r2SCAN ΔSCF on r2SCAN+rVV10 geometries predicts that a Hf atom (in C3H8HfN; bonded to N, and to 4 O of the surface) of the adsorbed product of the step O-H* + (O)2Hf(NEtMe)2* → (O)3Hf(NEtMe)* + HNEtMe (earlier: Hf(NEtMe)4 binds at O-H and loses NEtMe as HNEtMe, then the grafted group loses NEtMe as HNEtMe to another O-H) on hydroxylated monoclinic HfO2 (001) facet with 7.6 μ-OH groups per nm² (adsorbed at an areal density of 0.95/nm²) (remark: its lab check passed, but had no case like this; its calibration, in a metal, may not carry over; the product may have lower forms; less sure for a transition metal in a compound) has a Hf 4f7/2 BE (vs. E_vac of the adsorbate-free surface, one-point calibration to experiment) of 20.98 eV.